Simulation summary

orthorhombic BeSiN$_2$, Se atom occupying a Si lattice site (Se$_\text{Si}$), 1 of 8 replaced by HLE17 → calculated largest eigenvalue gap in the neighborhood of the Fermi level 3.457 eV, calculated HOMO-LUMO energy gap ΔE$_{HL}$ 3.457 eV